Computed values

At the HSE06 level, a Cr substitutional on Co (CrCo) in rhombohedral cobalt platinum fluoride (CoPtF6) (R-3, rhombohedral) (substituted fraction x = 1/4) (remark: doubtful) shows a theoretical widest band gap in the vicinity of the Fermi level of 1.528 eV.

At the HSE06+D3(BJ) level, As substituting for Sb in SrCdSbBr (R-3m) (1 in 8) (remark: doubtful) shows a theoretical widest band gap in the vicinity of the Fermi level of 1.017 eV.

At the HSE06 level, an Au substitutional on Mg (AuMg) in tetragonal MgC2 (magnesium dicarbide) (P4_2/mnm, tetragonal) (6.25% Au-doped) (remark: doubtful) shows a theoretical widest band gap in the vicinity of the Fermi level of 1.462 eV.

At the HSE06 level, a Cr substitutional on Mg (CrMg) (4-fold site) in orthorhombic Mg2SiO4 (dimagnesium silicate) (Cmc2_1, orthorhombic) (substituted fraction x = 1/12) shows a theoretical widest band gap in the vicinity of the Fermi level of 4.028 eV, a theoretical energy gap between occupied and unoccupied states of 4.028 eV, a net magnetic moment of the simulation cell (spin only) of 4 μB and a maximum local spin moment of 3.259 μB. Measurements on undoped Mg2SiO4 (forsterite, Pnma) find a band gap of 8.4 eV (single crystal).